DFT results

Sc3Pd2Cu (No. 123) by r2SCAN meta-GGA → lattice constant a 3.283 Å, lattice constant c 9.831 Å, density 6.446 g/cm³, mean distance to the nearest neighbour 2.833 Å, mean distance from Cu to its 8 nearest neighbours 2.826 Å